Relaxed structures from a DFT study of Sb on Ga's site in GaSb (F-43m)

They can include metastable forms, forms that only their symmetry keeps from distorting, and reference structures, such as a clean host or a free molecule. Many lattices were held, and may come from another functional. Learned potentials proposed many of the starting structures, and made any amorphous part.

A supercell with the defect (107 Ga and 109 Sb atoms, charge +2), relaxed in r2SCAN:
216
Lattice="0.0002 0 -18.3959 18.3976 0 -0.0002 0 -18.3979 0" pbc="T T T"
Ga 6.123 -12.256 -18.389
Ga 3.067 -9.198 -18.393
Ga 0.009 -6.141 -18.388
Ga 3.068 -3.072 -18.394
Ga 9.148 -15.282 -18.343
Ga 15.381 -3.117 -18.336
Sb 1.54 -16.862 -16.861
Sb 7.636 -16.861 -16.86
Sb 4.593 -13.793 -16.863
Sb 10.729 -13.769 -16.863
Sb 16.875 -13.788 -16.856
Sb 1.534 -10.731 -16.862
Sb 7.662 -10.727 -16.863
Sb 13.803 -10.725 -16.862
Sb 4.599 -7.666 -16.861
Sb 10.73 -7.674 -16.859
Sb 16.87 -7.672 -16.862
Sb 1.539 -4.605 -16.861
Sb 7.656 -4.609 -16.851
Sb 13.803 -4.633 -16.857
Sb 4.592 -1.535 -16.859
Sb 16.898 -1.54 -16.858
Sb 13.91 -16.762 -16.752
Sb 10.63 -1.643 -16.751
Ga 9.153 -18.343 -15.282
Ga 0.011 -15.331 -15.33
Ga 6.116 -15.317 -15.315
Ga 12.213 -15.284 -15.282
Ga 3.065 -12.261 -15.326
Ga 9.186 -12.251 -15.316
Ga 15.335 -12.255 -15.33
Ga 0.006 -9.202 -15.325
Ga 6.13 -9.198 -15.326
Ga 12.268 -9.201 -15.324
Ga 15.349 -6.153 -15.312
Ga 3.07 -6.138 -15.325
Ga 9.2 -6.144 -15.328
Ga 0.02 -3.084 -15.312
Ga 6.123 -3.066 -15.327
Ga 12.326 -3.116 -15.279
Ga 15.383 -0.061 -15.281
Ga 3.066 0 -15.323
Sb 4.594 -16.863 -13.793
Sb 10.73 -16.861 -13.767
Sb 16.875 -16.855 -13.787
Sb 1.533 -13.796 -13.795
Sb 7.661 -13.794 -13.793
Sb 13.81 -13.788 -13.787
Sb 4.598 -10.73 -13.796
Sb 10.733 -10.729 -13.794
Sb 16.868 -10.731 -13.795
Sb 1.536 -7.668 -13.795
Sb 7.664 -7.667 -13.795
Sb 13.8 -7.672 -13.791
Sb 4.599 -4.601 -13.794
Sb 10.722 -4.609 -13.786
Sb 16.871 -4.606 -13.79
Sb 1.539 -1.534 -13.791
Sb 7.656 -1.541 -13.786
Sb 13.805 -1.538 -13.762
Ga 6.125 -18.392 -12.256
Ga 3.064 -15.329 -12.259
Ga 15.334 -15.332 -12.252
Ga 0.002 -12.265 -12.261
Ga 6.127 -12.261 -12.259
Ga 12.262 -12.259 -12.257
Ga 3.068 -9.2 -12.261
Ga 9.197 -9.2 -12.261
Ga 15.337 -9.203 -12.258
Ga 0.008 -6.141 -12.256
Ga 6.132 -6.135 -12.262
Ga 12.274 -6.141 -12.256
Ga 3.069 -3.07 -12.258
Ga 9.199 -3.066 -12.252
Ga 0.008 -0.008 -12.255
Ga 9.185 -15.318 -12.247
Ga 15.35 -3.084 -12.243
Ga 12.267 0 -12.237
Sb 1.533 -16.862 -10.73
Sb 7.66 -16.863 -10.727
Sb 13.802 -16.862 -10.722
Sb 4.596 -13.796 -10.731
Sb 10.732 -13.794 -10.728
Sb 16.867 -13.796 -10.729
Sb 1.534 -10.732 -10.731
Sb 7.663 -10.731 -10.732
Sb 13.8 -10.732 -10.73
Sb 4.599 -7.666 -10.732
Sb 10.729 -7.668 -10.732
Sb 16.867 -7.669 -10.729
Sb 1.536 -4.602 -10.729
Sb 7.663 -4.602 -10.73
Sb 13.8 -4.606 -10.725
Sb 4.598 -1.534 -10.73
Sb 10.73 -1.535 -10.723
Sb 16.87 -1.535 -10.724
Ga 0.004 -15.33 -9.197
Ga 6.127 -15.329 -9.197
Ga 12.266 -15.327 -9.197
Ga 3.066 -12.264 -9.197
Ga 9.196 -12.263 -9.199
Ga 15.335 -12.263 -9.198
Ga 0.004 -9.2 -9.196
Ga 6.131 -9.2 -9.199
Ga 12.267 -9.2 -9.199
Ga 3.068 -6.136 -9.197
Ga 9.196 -6.138 -9.2
Ga 15.336 -6.14 -9.195
Ga 0.006 -3.072 -9.194
Ga 6.129 -3.07 -9.199
Ga 12.266 -3.073 -9.197
Ga 3.066 -0.002 -9.198
Ga 9.193 0 -9.198
Ga 15.338 -0.002 -9.195
Sb 4.595 -16.861 -7.668
Sb 10.727 -16.861 -7.673
Sb 16.868 -16.864 -7.668
Sb 1.533 -13.796 -7.667
Sb 7.66 -13.794 -7.669
Sb 13.798 -13.795 -7.669
Sb 4.598 -10.731 -7.667
Sb 10.728 -10.73 -7.67
Sb 16.866 -10.731 -7.667
Sb 1.534 -7.666 -7.666
Sb 7.663 -7.667 -7.669
Sb 13.798 -7.668 -7.666
Sb 4.598 -4.6 -7.667
Sb 10.73 -4.604 -7.671
Sb 16.867 -4.604 -7.666
Sb 1.534 -1.535 -7.665
Sb 7.661 -1.534 -7.67
Sb 13.8 -1.537 -7.672
Ga 12.263 -0.001 -6.157
Ga 0.007 -18.394 -6.138
Ga 3.066 -15.329 -6.135
Ga 9.196 -15.33 -6.145
Ga 15.345 -15.318 -6.146
Ga 0.006 -12.259 -6.136
Ga 6.13 -12.263 -6.134
Ga 12.271 -12.256 -6.141
Ga 3.068 -9.198 -6.134
Ga 9.196 -9.2 -6.138
Ga 15.335 -9.198 -6.136
Ga 0.004 -6.135 -6.133
Ga 6.129 -6.138 -6.138
Ga 12.258 -6.141 -6.14
Ga 3.066 -3.07 -6.135
Ga 9.185 -3.081 -6.148
Ga 15.332 -3.07 -6.142
Ga 6.123 -0.006 -6.141
Sb 1.537 -16.864 -4.604
Sb 7.65 -16.851 -4.613
Sb 13.798 -16.863 -4.628
Sb 4.595 -13.793 -4.603
Sb 10.717 -13.784 -4.614
Sb 16.869 -13.793 -4.604
Sb 1.534 -10.729 -4.602
Sb 7.661 -10.728 -4.604
Sb 13.798 -10.727 -4.604
Sb 4.598 -7.665 -4.601
Sb 10.729 -7.67 -4.605
Sb 16.867 -7.667 -4.602
Sb 1.535 -4.602 -4.601
Sb 7.661 -4.604 -4.604
Sb 13.806 -4.612 -4.61
Sb 4.595 -1.533 -4.603
Sb 10.727 -1.536 -4.628
Sb 16.874 -1.545 -4.609
Ga 15.378 -18.346 -3.113
Ga 0.017 -15.318 -3.08
Ga 6.119 -15.329 -3.068
Ga 12.318 -15.28 -3.117
Ga 3.067 -12.259 -3.069
Ga 9.196 -12.252 -3.068
Ga 15.346 -12.249 -3.08
Ga 0.006 -9.197 -3.069
Ga 6.13 -9.198 -3.068
Ga 12.265 -9.199 -3.073
Ga 3.068 -6.135 -3.068
Ga 9.185 -6.149 -3.079
Ga 15.332 -6.145 -3.067
Ga 0.011 -3.069 -3.066
Ga 6.118 -3.08 -3.079
Ga 12.211 -3.115 -3.114
Ga 9.147 -0.053 -3.116
Ga 3.066 -0.001 -3.071
Sb 10.616 -16.749 -1.649
Sb 13.908 -1.646 -1.637
Sb 4.59 -16.86 -1.537
Sb 16.894 -16.863 -1.537
Sb 1.537 -13.793 -1.535
Sb 7.651 -13.784 -1.546
Sb 13.801 -13.769 -1.537
Sb 4.597 -10.727 -1.536
Sb 10.728 -10.723 -1.537
Sb 16.869 -10.727 -1.536
Sb 1.535 -7.665 -1.536
Sb 7.662 -7.669 -1.533
Sb 13.8 -7.674 -1.536
Sb 4.597 -4.602 -1.533
Sb 10.729 -4.629 -1.535
Sb 16.874 -4.611 -1.544
Sb 1.541 -1.537 -1.536
Sb 7.636 -1.534 -1.535
Ga 15.379 -15.286 -0.055
Ga 9.153 -3.113 -0.052
Sb 12.261 -18.393 -0.005
Ga 3.065 -15.325 0
Ga 0.008 -12.257 -0.006
Ga 12.266 -12.24 -0.001
Ga 9.194 -9.199 0.001
Ga 15.338 -9.199 -0.001
Ga 12.265 -6.159 0.001
Ga 6.126 -6.14 -0.003
Ga 0.025 -0.001 0
Ga 6.106 0.001 0.001
